Computed values

In4BaSb2 in #12 by GGA-PBEsol -> bulk elastic modulus 37 GPa